DFT results

Within ωB97X-D3(BJ), the gas-phase reaction Si(OCH3)3(CH2CH2CH3) + cyclo[CH2SiH2CH2SiH2] → Si(OCH3)2(CH2CH2CH3)(CH2SiH2CH2SiH2OCH3) (second reactant: a molecular model of a carbosilane ring of two Si; surface modeled: a low-k organosilicate) is found to have a Δ‡S at 298 K and 1 bar (singlet PES, referenced to separated reactants) of -225.2 J/(mol K) and a zero-point vibrational energy contribution to the enthalpy of activation from separated reactants along the singlet path of 10.7 kJ/mol.